Simulation summary

Task: estimate the GGA-PBEsol result for Pt₂SrSiGe in I4mm.
Answer: bulk modulus 96 GPa

Q: What does AM05+SOC give for Ir2Cu3Al3 in P3m1 (+1% biaxial strain in the (0001) plane)?
A: The density of states within about 0.2 eV of the Fermi level is 0.329 states/eV per atom.

Q: What does r²SCAN give for TiZr₂NbN₂ in Amm2?
A: The calculated band gap is 0.00 eV.

Q: What does r²SCAN give for Li2CdGeSe2Te2 in Ama2?
A: The energy relative to the Fmm2 order is 107.4 meV/atom.